* TiPo (P63/mmc), (11-20) slab, d_slab = 9.3 Å: PBEsol specific surface energy 0.8 J m⁻²
* TaRuCoGa (F-43m), (110) slab, d_slab = 4.3 Å: r2SCAN (remark: doubtful) specific surface energy 2.3 J m⁻²
* Rb3O4F (I4/mmm), (100) slab, d_slab = 8.1 Å: r2SCAN+D3(BJ) (remark: doubtful: it includes the strain energy of another functional's geometry) specific surface energy 0.4 J m⁻²
* HfTiNbN3 (P3m1), (11-20) surface, 7.7 Å film: BLYP (remark: doubtful: it includes the strain energy of another functional's geometry) specific surface energy 2.1 J m⁻²
* RhCo2Pt (I-4m2), (100) surface, 5.5 Å film: optB88-vdW (remark: doubtful: it includes the strain energy of another functional's geometry) specific surface energy 2.6 J m⁻²
* CrCo4 (I4/m), (110) slab, d_slab = 7.7 Å: SevenNet-0 (machine-learned potential) specific surface energy 2.4 J m⁻²
* ScPt4Al3 (R-3m), (11-20) slab, d_slab = 4.3 Å: r2SCAN specific surface energy 1.6 J m⁻²
* hexagonal ZrO (P-62m), (10-11) surface, 7.8 Å film: r2SCAN specific surface energy 1.7 J m⁻²
* WMn2Si (Fm-3m), (110) surface, 4.1 Å film: PBEsol specific surface energy 2.8 J m⁻²
* Ti4WGe3 (I4/mcm), (101) slab, d_slab = 9.0 Å: HSE06 (remark: doubtful: it includes the strain energy of another functional's geometry) specific surface energy 2.1 J m⁻²
* Pt2Pd8Bi (C2/m), (100) slab, d_slab = 13.8 Å: PET-OMAD-S (machine-learned potential) specific surface energy 2.1 J m⁻²
* BaSnO3 (R-3), (11-20) surface, 11.4 Å film: HSE12 (remark: doubtful: it includes the strain energy of another functional's geometry) specific surface energy 0.7 J m⁻²
* Ca3CrN3 (Cmcm), (001) slab, d_slab = 7.5 Å: r2SCAN+rVV10 (remark: doubtful: it includes the strain energy of another functional's geometry) specific surface energy 1.0 J m⁻²
* CdTe (Pnma), (110) surface, 7.9 Å film: PBEsol+D3(BJ) (remark: doubtful: it includes the strain energy of another functional's geometry) specific surface energy 0.5 J m⁻²
* Ir3Zn (P-6m2), (11-20) surface, 4.1 Å film: MACE-MPA-0 (machine-learned potential) specific surface energy 2.3 J m⁻²
* Ti2NbRh3 (P4/mmm), (110) slab, d_slab = 8.2 Å: LDA (remark: doubtful: it includes the strain energy of another functional's geometry) specific surface energy 2.4 J m⁻²
* RuSn4 (Ccce), (110) slab, d_slab = 10.9 Å: PET-OMAD-S (machine-learned potential) specific surface energy 0.8 J m⁻²
* TiNiSi-type YPdAl, (001) slab, d_slab = 7.7 Å: r2SCAN specific surface energy 1.5 J m⁻²
* CdZn3S2Se2 (Cm), (010) slab, d_slab = 7.9 Å: r2SCAN specific surface energy 0.4 J m⁻²
* orthorhombic gersdorffite (nickel arsenide sulfide), (010) slab, d_slab = 5.6 Å: BEEF-vdW (remark: doubtful: it includes the strain energy of another functional's geometry) specific surface energy 0.7 J m⁻²
* Ca2MoO5 (C2), (100) slab, d_slab = 8.6 Å: PBEsol specific surface energy 1.0 J m⁻²
* Ta2RuPt (I4/mmm), (100) slab, d_slab = 4.0 Å: MACE-MPA-0 (machine-learned potential) specific surface energy 2.4 J m⁻²
* ZnVO3 (Cmcm), (010) slab, d_slab = 5.1 Å: PBEsol specific surface energy 0.8 J m⁻²
* BaCu4P2 (R-3m), (10-11) slab, d_slab = 6.9 Å: SG4 (remark: doubtful: it includes the strain energy of another functional's geometry) specific surface energy 0.9 J m⁻²